{"formula": "P₄O₂S₂TeSe", "sg": "Cm, No. 8", "xc": "HSE06+D3(BJ)", "theoretical electronic band gap [eV]": 1.05}
{"formula": "In₃Al₃NP₅", "sg": "P3m1, No. 156", "case": "+1.5% strain applied along the [1-100] axis", "xc": "DFT-r2SCAN", "ΔE vs. the undeformed cell [meV per atom]": 1.639, "applied uniaxial stress (σ > 0 for tension) [GPa]": 1.693}
{"formula": "CaZrH₆", "sg": "Fm-3m, No. 225", "xc": "RPA@r²SCAN", "ΔHf [eV atom⁻¹]": -0.03}
{"formula": "Y2LuInO", "sg": "P4/mmm", "xc": "DFT-PBEsol", "remark": "without LO-TO splitting", "highest-frequency Γ mode without LO–TO splitting [cm-1]": 408}
{"formula": "ScZn₂", "sg": "P-3m1, No. 164", "xc": "WC", "near-Fermi-level density of states (DOS, window half-width ≈ 0.2 eV) [states/eV per atom]": 0.569}
{"formula": "Ti₄ZnC₂S", "sg": "P-6m2, No. 187", "case": "constrained to the V₄ZnC₂S lattice", "xc": "DFT-r2SCAN", "average nearest-neighbour interatomic distance [Å]": 2.177, "mean distance between the titanium site and the 3 closest atoms [Å]": 2.070}
{"formula": "Hf₂NbSe₂Te₄", "sg": "P3m1, No. 156", "case": "+1.5% strain applied along the [11-20] axis", "xc": "r²SCAN+D3(BJ)", "theoretical electronic band gap [eV]": 0.00}
{"formula": "Zr2MoAu", "sg": "Fm-3m", "case": "+3% biaxial strain in the (001) plane", "xc": "DFT (LDA)", "volume per atom [Å3/atom]": 18.5}
{"formula": "Ru2CuAl", "sg": "P4/mmm", "xc": "PET-OMAD-S (machine-learned potential)", "remark": "without LO-TO splitting", "highest-frequency Γ mode without LO–TO splitting [cm-1]": 347}
{"formula": "ZrVW₂", "sg": "P4/mmm, No. 123", "case": "constrained to the NbVW₂ lattice", "xc": "DFT-PBEsol", "in-plane ρλ product [10⁻¹⁶ Ω m²]": 4.949, "(ρλ)_c [10⁻¹⁶ Ω m²]": 5.361}
{"formula": "MoNi3", "sg": "Pmmn", "xc": "HISS", "theoretical electronic band gap [eV]": 0.00}
{"formula": "NbW3RuC5", "sg": "P3m1", "xc": "DFT-HSE06", "near-Fermi-level density of states (DOS, window half-width ≈ 0.2 eV) [states/eV per atom]": 0.177}